Computed values

Sc2AlGaN4 in C2/m was studied in WC, where its calculated E_g^dir equals 1.573 eV.
AlGaSrTe4 in P4/nbm, No. 125 was studied in LDA+SOC, where its calculated E_g^dir equals 0.653 eV.